Compound & System & Functional & Remark & Shortest bond length Cu-Cu [Å] & Longest bond length Cu-Cu [Å] & Bond length Cu-C (to the adsorbate) [Å] \\
\hline
adsorbate-free Cu(111) & surface Cu atom (bonded to 9 Cu, and to C of the adsorbate; 0.1 Å above the adsorbate-free surface's top heavy atom; one of 6 alike) beside the adsorbed product of the step AlMe2* → AlMe* + Me* (earlier: AlMe3 monomer dissociates at its bond to Me), coverage = 1.14/nm2 & r2SCAN+rVV10 & the product may have lower forms & 2.50 & 2.56 & 2.21 \\